First-principles data

hybrid DFT (HSE06) run on m-hafnia, C_O-La_Hf associate, charge 0, spin 1/2, on the O site with 4 Hf at a mean 2.20 Å, about C1 symmetry, nucleus: O with 4 Hf at 2.20 to 2.22 Å, 2.7 Å from the atom with the most spin finished: principal component of A(¹⁷O) with the smallest absolute value = -3.12 MHz, ¹⁷O principal hyperfine coupling constant (middle by magnitude) = -3.36 MHz, ¹⁷O principal hyperfine coupling constant (largest in magnitude) = -10.2 MHz, core-polarisation term of the isotropic ¹⁷O HFCC = 1.52 MHz